* ordered MoIn0.5Ga0.5O4 [No. 5]: MACE-MPA-0 (machine-learned potential) (remark: doubtful: the cell and its end members may not have kept one structure) formation energy referenced to the C2/c phases of MoInO4 and MoGaO4 5.503 meV per atom